Calculated properties

[r2SCAN+rVV10] orthorhombic rubidium magnesium thallium antimonide Rb2MgTlSb2 [Ibam]: atomic volume = 35.7 A^3/atom
[r2SCAN+rVV10] La2PtS [R-3m]: plasma energy ħω_p = 2.62 eV, r.m.s. Fermi speed = 3.62 ×10⁵ m/s, λ × ρ_0 = 28.2 ×10⁻¹⁶ Ω m², ω_p,min = 1.89 eV, maximum Drude plasma frequency = 2.91 eV, ρ × λ (best axis) = 23.1 ×10⁻¹⁶ Ω m²
[r2SCAN+rVV10] rhombohedral actinium magnesium tin bromide AcMgSnBr [R-3m]: conduction-band effective mass = 0.52 m0
[DFT-r2SCAN] orthorhombic intermetallic RhPt2Zn8 [Immm]: unscreened Drude plasma energy = 5.65 eV, minimum principal-axis bare plasma energy ħω_p,min = 4.01 eV, energy of the lowest plasmon mode = 13.79 eV, negative of the ratio of the real to the imaginary part of the permittivity at 633 nm = 0.28, solar absorptance of an opaque sample = 37 %, luminous transmittance of a 10 nm thick film = 30 %